Calculated properties

RPA@r2SCAN run on ZrAgPdSn in F-43m finished: energy relative to the composition-weighted average of ZrPd2Sn and ZrAg2Sn in their Fm-3m forms = -33.00 meV per atom